Computed values

reaction RhCp(CO)2* + O* → Rh(CO)2* + cyclo[CH(O)CHCHCHCH]* on Rh(111)
functional: harmonic transition-state theory on r2SCAN+rVV10//rev-vdW-DF2
remark: the same calculation in rev-vdW-DF2 missed its lab check on barriers; a ligand is bound by another atom than usual; only an estimate, as no saddle converged; the slab's lower magnetic state isn't used
log₁₀(k_−1/s⁻¹), reverse step, per site with θ = 1 for each reacting adsorbate, T = 300 °C: -1.8